| Formula | Symmetry | Case | Functional | Remark | Result |
|---|---|---|---|---|---|
| monoclinic MgCd$_{2}$ZnSb$_{4}$ | P2$_{1}$ | temperature: 300 | r2SCAN | - | lattice thermal conductivity along the most conductive direction at 300 K (BTE, r2SCAN) 1.30 W/mK; directionally averaged lattice thermal conductivity κ$_{l}$ at 300 K for a monoisotopic composition (Peierls–Boltzmann equation, r2SCAN) 1.18 W/mK; fractional four-phonon contribution to the inverse lifetime of heat-carrying phonons at 300 K from Boltzmann transport theory at the r2SCAN level 11.2 %; mean free path above which phonons carry half of the heat at 300 K (Boltzmann transport, r²SCAN) 85.8 nm; r2SCAN phonon thermal conductivity in the a direction at 300 K from Boltzmann transport theory 1.04 W/mK; κ$_{ph}$(300 K) parallel to b from the Peierls–Boltzmann equation at the r²SCAN level 1.19 W/mK |
| orthorhombic Cs$_{2}$VSe$_{3}$ | Cmcm | temperature: 300 | r2SCAN | without scattering by spins | lattice thermal conductivity along the most conductive direction at 300 K (BTE, r2SCAN) 1.09 W/mK; directionally averaged lattice thermal conductivity κ$_{l}$ at 300 K for a monoisotopic composition (Peierls–Boltzmann equation, r2SCAN) 0.60 W/mK; r2SCAN phonon thermal conductivity in the a direction at 300 K from Boltzmann transport theory 0.33 W/mK; κ$_{ph}$(300 K) parallel to b from the Peierls–Boltzmann equation at the r²SCAN level 0.35 W/mK; c-axis lattice thermal conductivity at 300 K from the Boltzmann transport equation with r2SCAN 1.09 W/mK |
| cubic MgO$_{2}$ | Pa-3 | temperature: 300 | r2SCAN | - | lattice thermal conductivity along the most conductive direction at 300 K (BTE, r2SCAN) 39.49 W/mK; directionally averaged lattice thermal conductivity κ$_{l}$ at 300 K for a monoisotopic composition (Peierls–Boltzmann equation, r2SCAN) 42.05 W/mK; fractional four-phonon contribution to the inverse lifetime of heat-carrying phonons at 300 K from Boltzmann transport theory at the r2SCAN level 7.0 %; mean free path above which phonons carry half of the heat at 300 K (Boltzmann transport, r²SCAN) 34.7 nm; r2SCAN phonon thermal conductivity in the a direction at 300 K from Boltzmann transport theory 39.49 W/mK; κ$_{ph}$(300 K) parallel to b from the Peierls–Boltzmann equation at the r²SCAN level 39.49 W/mK |
| Be3GeAs2Te2 | P-4m2 | temperature: 300 | r2SCAN | - | lattice thermal conductivity along the most conductive direction at 300 K (BTE, r2SCAN) 53.47 W/mK; directionally averaged lattice thermal conductivity κ$_{l}$ at 300 K for a monoisotopic composition (Peierls–Boltzmann equation, r2SCAN) 55.41 W/mK; fractional four-phonon contribution to the inverse lifetime of heat-carrying phonons at 300 K from Boltzmann transport theory at the r2SCAN level 7.5 %; mean free path above which phonons carry half of the heat at 300 K (Boltzmann transport, r²SCAN) 139.1 nm; r2SCAN phonon thermal conductivity in the a direction at 300 K from Boltzmann transport theory 53.47 W/mK; κ$_{ph}$(300 K) parallel to b from the Peierls–Boltzmann equation at the r²SCAN level 53.47 W/mK |
| trigonal SnGeSiO$_{6}$ | P312 | temperature: 300 | r2SCAN | - | lattice thermal conductivity along the most conductive direction at 300 K (BTE, r2SCAN) 32.20 W/mK; directionally averaged lattice thermal conductivity κ$_{l}$ at 300 K for a monoisotopic composition (Peierls–Boltzmann equation, r2SCAN) 31.98 W/mK; fractional four-phonon contribution to the inverse lifetime of heat-carrying phonons at 300 K from Boltzmann transport theory at the r2SCAN level 1.8 %; mean free path above which phonons carry half of the heat at 300 K (Boltzmann transport, r²SCAN) 117.3 nm; r2SCAN phonon thermal conductivity in the a direction at 300 K from Boltzmann transport theory 29.78 W/mK; κ$_{ph}$(300 K) parallel to b from the Peierls–Boltzmann equation at the r²SCAN level 29.78 W/mK |
| monoclinic SrLa$_{2}$C$_{6}$ | P2$_{1}$ | - | r2SCAN | - | lattice thermal conductivity along the most conductive direction at 300 K (BTE, r2SCAN) 3.36 W/mK |
| ZnGe(BO3)2 | R-3 | temperature: 300, grain: 20 | r2SCAN | - | lattice thermal conductivity along the most conductive direction at 300 K (BTE, r2SCAN) 12.61 W/mK; directionally averaged lattice thermal conductivity κ$_{l}$ at 300 K for a monoisotopic composition (Peierls–Boltzmann equation, r2SCAN) 11.69 W/mK; fractional four-phonon contribution to the inverse lifetime of heat-carrying phonons at 300 K from Boltzmann transport theory at the r2SCAN level 7.1 %; mean free path above which phonons carry half of the heat at 300 K (Boltzmann transport, r²SCAN) 35.8 nm; r2SCAN phonon thermal conductivity in the a direction at 300 K from Boltzmann transport theory 12.61 W/mK; κ$_{ph}$(300 K) parallel to b from the Peierls–Boltzmann equation at the r²SCAN level 12.61 W/mK |
| monoclinic CuAuAs$_{2}$Te$_{2}$ | P2$_{1}$/c | - | r²SCAN+rVV10 | - | lattice thermal conductivity along the most conductive direction at 300 K (BTE, r2SCAN) 2.15 W/mK |